Simulation summary

Sc2Ni5RhB4 (Cmmm, #65) by PBEsol (remark: doubtful: the cell and its end members may not have kept one structure) => ΔH_mix relative to ScRh3B2 (P6/mmm) and ScNi3B2 (P6/mmm) -3.217 meV per atom